Computed values

| formula | space group | theory | result |
|---|---|---|---|
| Cd₃Zn₂Se₅ | I4̄m2, no. 119 | PET-OMAD-S (machine-learned potential) | E_form -0.6 eV/atom |
| V₂PtNi₃ | P4/mmm, no. 123 | LDA+SOC | calculated bandgap 0.0 eV |